{"formula": "bare Ge(100), with buckled dimers (p(2×2))", "case": "surface Ge atom (bonded to 3 Ge, and to C of the adsorbate; 0.4 Å below the adsorbate-free surface's top heavy atom; one of 2 alike) beside the adsorbed product of the step AlMe2* → AlMe* + Me* (earlier: AlMe3 monomer dissociates at its bond to Me), coverage 0.78 per nm²", "xc": "PBEsol ΔSCF on r²SCAN+rVV10 geometries", "remark": "its lab check passed, but had no case like this; a 3p hole stands in for the 3d one; the product may have lower forms", "Ge 3d5/2 core-level binding energy (CLBE, from the surface's pre-adsorption vacuum level, aligned to one measured peak) [eV]": 33.82, "XPS chemical shift of Ge 3d5/2 from the substrate component [eV]": 0.00}
{"formula": "HfO2(-111) (monoclinic, fluorinated, 18.3 F/nm²)", "case": "one impact of a neutral 25 eV Xe atom, θ = 0° from the surface normal, impact parameter b = 1.14 Å (F, height 1.0 Å) and 1.30 Å (Hf, depth 0.5 Å), T_slab = 0 K, depth = 0 at the topmost host atom, negative above", "xc": "r²SCAN molecular dynamics", "remark": "the total energy wasn't well conserved; one trajectory, not a mean", "Ek(projectile) at t = 1.3 fs [eV]": 25.03, "Ek(projectile) at t = 11.6 fs [eV]": 24.96, "Ek(projectile) at t = 22.3 fs [eV]": 24.20, "Ek(projectile) at t = 33.1 fs [eV]": 21.03, "Ek(projectile) at t = 47.1 fs [eV]": 15.55, "Ek(projectile) at t = 63.2 fs [eV]": 7.49}
{"formula": "layered hexagonal (held flat) Al0.75Sc0.25N with O on 6.25% of the anion sites and compensating vacancies on 2.08% of the cation sites", "case": "clamped to the wurtzite phase's (0001) plane at 0% biaxial strain, one quasi-random Al35Sc12N45O3 cell", "xc": "r²SCAN+rVV10", "remark": "not checked against measurements", "unit-cell dimension a [Å]": 3.221, "cell length c [Å]": 4.463}
{"formula": "α-cristobalite SiO2(101) surface with 2.4 OSi(CH3)3 and 2.4 OH groups per nm²", "case": "C atom (in a molecule with no bond to the surface; bonded to 2 H and 2 C; one of 2 alike) of intact adsorbed 3-hexyne, adsorbed at an areal density of 0.61/nm²", "xc": "r²SCAN ΔSCF on r²SCAN+rVV10 geometries", "remark": "its lab check passed, but had no case like this; one of several forms of this termination; at best metastable, as a reacted form is lower", "C 1s core-level binding energy (CLBE, from the surface's pre-adsorption vacuum level, aligned to one measured peak) [eV]": 290.64}
{"formula": "intermediate in the aqueous cleavage of the Si-N bond of Si(OH)3-NHSiH3 (a cluster model of silicon nitride) by acid hydrolysis with H3O⁺", "case": "2 further explicit waters, etchant at 1 mol/L, associative path; at this point: adduct", "xc": "ωB97M-V/SMD//B3LYP-D4", "Wiberg bond order between the central Si and the leaving N": 0.44, "IAO net charge q(Si) of the central atom [e]": 1.87, "partial charge on the leaving nitrogen from intrinsic atomic orbital analysis [e]": -0.94}
{"formula": "splitting of adsorbed SiFI into adsorbed SiI and one fluorine adatom on the silicon-terminated (210) face of HfSi (axis lengths b < c < a)", "xc": "RPBE//rev-vdW-DF2", "activation barrier relative to the adsorbed reactant [eV]": 0.45}
{"formula": "GeSe (amorphous)", "case": "reaction Ge-Se + CH3OH → Ge-OCH3 + H-Se of one molecule with one Ge-Se bond, at one 2.58 Å bond picked as typical, with the attacked Ge bonded to 2 Se and 1 Ge, and the leaving Se to 3 Ge at angles of 92° and 93° to the bond", "xc": "PBE0-D3(BJ) on r²SCAN+rVV10 geometries", "remark": "barely checked against measurements; a learned potential made the glass; other bonds change too; probably about 0.2 eV too low, to judge by coupled cluster on molecules; includes a lasting rearrangement of the glass", "relative TS energy ΔETS (w.r.t. the gas-phase reactant and guest-free glass) [eV]": 2.03}
{"formula": "amorphous In-Ga-Zn oxide (In:Ga:Zn = 1:3:6)", "case": "O atom (bonded to 1 Ga and 3 Zn; 3.16 Å from the defect) at interstitial H (charge -1; as a hydroxyl; nearest metals Zn at 2.2 Å, Zn at 2.4 Å, Ga at 2.4 Å, Zn at 2.7 Å and Zn at 2.8 Å)", "xc": "DFT (r2SCAN)", "remark": "such values missed their lab check; a learned potential made the glass; metals trap two of the electrons, and in HSE06 such forms are almost never as stable as charge +1; includes a lasting rearrangement of the glass", "¹⁷O quadrupolar coupling constant C_Q [MHz]": 3.24, "asymmetry ηQ of the quadrupole coupling tensor": 0.78}